rev-vdW-DF2 run on NHNH(ads) → NHN(ads) + H(ads) on the Ir(111) surface (remark: this method missed its lab check) finished: activation barrier from the adsorbed reactant = 0.87 eV, energy of the transition state relative to the gas-phase reactant = -1.28 eV
r²SCAN+rVV10//rev-vdW-DF2 run on the reaction N2H4* → 2 NH2* on Mo(110) precovered with 3.6 Br per nm², 1.12 nm² cell (remark: the same calculation in rev-vdW-DF2 missed its lab check on clean surfaces' barriers) finished: activation barrier from the adsorbed reactant = 0.39 eV, reverse activation barrier from the separately adsorbed products = 3.08 eV, energy of the transition state less that on the clean surface, both relative to the gas = 0.01 eV
RPBE//rev-vdW-DF2 run on CH3CNHCH(ads) → CH3CNHC(ads) + H(ads) on the Ru(0001) surface finished: activation barrier from the adsorbed reactant = 0.66 eV
optB88-vdW//rev-vdW-DF2 run on on-surface decomposition Ni(CH3N(CH3)CH2C(CH3)O)* → Ni* + CH3N(CH3)CH2C(CH3)O* over Ni/Si-terminated NiSi(111) (remark: the same calculation in rev-vdW-DF2 missed its lab check; the barrier may be too low, as DFT didn't follow the whole path) finished: activation barrier from the adsorbed reactant = 0.75 eV
r²SCAN+rVV10//rev-vdW-DF2 run on the reaction AlHCl* → AlH* + Cl* on Rh(111) (remark: the same calculation in rev-vdW-DF2 missed its lab check; a bond is so stretched that an adsorbate may be little more than its pieces; the barrier may be far too high, as the path may not begin at the reactant's lowest pose; the slab's lower magnetic state isn't used) finished: activation barrier from the adsorbed reactant = 1.03 eV
r²SCAN+rVV10//rev-vdW-DF2 run on splitting of surface-bound CH2OH into surface-bound HCHO and one hydrogen adatom on the silicon/titanium-terminated (131) face of C54 TiSi2 (a-axis shortest, c-axis longest) (remark: the same calculation in rev-vdW-DF2 missed its lab check) finished: activation barrier from the adsorbed reactant = 0.55 eV
RPBE//rev-vdW-DF2 run on NH3(ads) → NH2(ads) + H(ads) on hexagonal MoSi2(10-11) (Si termination) finished: activation barrier from the adsorbed reactant = 0.95 eV, energy of the transition state relative to the gas-phase reactant = 0.46 eV
optB88-vdW//rev-vdW-DF2 run on elementary step *SiCl2N(C(CH3)(NCH(CH3)2))(CH(CH3)2) → *iPr-amd + *SiCl2 on CoSi(100) (Co/Si-terminated), iPr-amd: N,N'-diisopropylacetamidinate (remark: the same calculation in rev-vdW-DF2 missed its lab check) finished: activation barrier from the adsorbed reactant = 0.20 eV
RPBE//rev-vdW-DF2 run on SiH3F* → SiH2F* + H* step on ruthenium/silicon-terminated CsCl-type RuSi(110) (remark: it probably has a faster way to split) finished: activation barrier from the adsorbed reactant = 0.42 eV, energy of the transition state relative to the gas-phase reactant = -0.61 eV